Calculated properties

[optB88-vdW//rev-vdW-DF2] RuI2* → RuI* + I* on Ru(0001) (remark: this method puts whole depositions too far uphill; a pose with a barely broken bond is lower): reaction energy with each species adsorbed separately = -0.06 eV
[r2SCAN+rVV10//rev-vdW-DF2] elementary step CH3CO* + * → CH3* + CO* on Mo(321) (remark: not checked against measurements): reaction energy with each species adsorbed separately = -0.48 eV
[optB88-vdW//r2SCAN+rVV10] OH-terminated amorphous SiO2 (4.1 OH nm⁻²), reaction O-H* + Hf(NO3)4 → O-Hf(NO3)3* + HNO3, A = 1.45 nm² per cell (remark: not checked against measurements; one patch of a glass that a learned potential made; the slab has a lower form): ΔE_rxn (separated reactants → adsorbed products) = -0.99 eV, net reaction energy with reactants and products at infinite separation = -0.35 eV, energy of the separated products relative to the separated reactants, with surface annealing = -0.57 eV, ΔE_des (gaseous product) = 0.64 eV